Ba2ZrSnO6 [#225], neutral V_Sn defect, 40-atom simulation cell, with respect to the elemental phases; GGA-PBE; E_f: 10.5 eV
ZrTaC2 [R-3m], neutral C vacancy, 28-atom cell, from the pure elements; SevenNet-0 (machine-learned potential); E_f: 1.3 eV